orthorhombic W$_3$Ti (space group Immm); r2SCAN, from the Fermi surface; mean plasma frequency 5.71 eV
orthorhombic InBa (space group Cmcm); r2SCAN+rVV10, from the Fermi surface; mean plasma frequency 0.39 eV
Sc4HfN4 (space group R-3m); r2SCAN, from the Fermi surface; mean plasma frequency 3.58 eV
hexagonal ordered Hf$_{0.25}$Ti$_{0.75}$ (space group P6$_3$/mmc); r2SCAN, from the Fermi surface; mean plasma frequency 3.60 eV
Y5TeSe4 (space group C2/m); r2SCAN+rVV10, from the Fermi surface; mean plasma frequency 4.37 eV
orthorhombic CuNiSc (space group Pnma); r2SCAN, from the Fermi surface; mean plasma frequency 3.98 eV
monoclinic Bi$_3$Te$_2$S$_2$ (space group C2/m); r2SCAN+rVV10, from the Fermi surface; mean plasma frequency 2.96 eV
orthorhombic Cr$_3$Mo (space group Cmcm); r2SCAN, from the Fermi surface; mean plasma frequency 3.96 eV